Sr3(BO3)2 [R-3c] was studied in r2SCAN+rVV10, where its density equals 4.33 g/cm³, its energy above competing phases equals -87 meV/atom and its cohesive energy equals 6.38 eV/atom.